formula  symmetry  case  method  result
InSnMoO6  P42nm  -  r2SCAN+U  mean In on-site force constant 273 N/m; mean Sn on-site force constant 387 N/m; mean Mo on-site force constant 474 N/m; mean O on-site force constant 222 N/m
Hf2TiPt4Sb4  I-42m  at 300 K  r²SCAN  third- to second-order force ratio F3/F2 in percent at classical thermal displacements 15; % of heat-carrying phonon scattering from 4ph processes 3; percent of lattice heat conduction due to interband phonon tunneling 1